| Crystal | Symmetry | System | Method | Result |
|---|---|---|---|---|
| W3NbSe2Te6 | Pm | - | rev-vdW-DF2 | volume 25.6 Å³/atom |
| Sc4AlInN6 | C2/m | -1% uniaxial strain parallel to [010] | GGA-PBEsol | longest distance from N to its first shell of neighbours 2.402 Å; mean transverse strain 0.211 % |